First-principles data

| compound | space group | case | experimental value | functional | result |
|---|---|---|---|---|---|
| K2BeSiS4 | Fddd | - | - | HSE | calculated Eg (direct) 4.74 eV |
| Ba2 O3 Pd1 | Immm | - | - | HSE | net magnetization 0.0 Bohr magnetons per atom |
| Al1 Ga1 S2 | R3m | - | - | the study of doping limits (r2SCAN+rVV10, against HSE06's band edges) | p-type doping limit relative to the valence band maximum -0.05 eV; n-type doping limit below the conduction band minimum -0.25 eV; minimum of the electron and hole doping limits -0.25 eV |
| PtZn3 | I4/mmm | (110) surface | - | r²SCAN | electron work function 4.7 eV |
| La1 Ru4 Th3 | P21/m | - | - | r²SCAN | density 11.44 g/cc; energy relative to competing phases 31 meV per atom; cohesive energy per atom 6.30 eV per atom; density of states at the Fermi level 0.62 per eV per atom |
| Zn4PS2I | I-4 | - | - | HSE | net magnetization 0.0 Bohr magnetons per atom |
| Cu1 Gd15 O40 Si8 | P1 | - | - | HSE | calculated electronic band gap Eg with SOC included 2.17 eV |
| TaVO4 | Cmmm | - | - | r²SCAN | compression modulus 227 GPa |
| stannite Cu2HgGeS4 | - | - | density = 5.5339 g/cm³ (low-temperature tetragonal, calculated from X-ray cell) | r²SCAN | density 5.52 g/cc; energy relative to competing phases -1 meV per atom; cohesive energy per atom 3.37 eV per atom |
| Al3 Co2 Te8 | P-3m1 | scheme: MBD-FI, parts: layers | - | HSE06+TS (on r2SCAN+rVV10's structures, with its gain from restacking) | exfoliation energy from HSE06 with the Tkatchenko–Scheffler correction 23.5 meV/Å² |
| RbAl7O2N6 | I-4m2 | carriers: electrons | - | HSE06 with spin-orbit coupling where it matters, at 300 K | n-type DOS effective mass md* at the HSE06 level 0.73 m₀ |
| Cu3 O12 Pd1 Si4 | Pmma | - | - | r2SCAN+U+rVV10 | atomic volume 12 Å³/atom |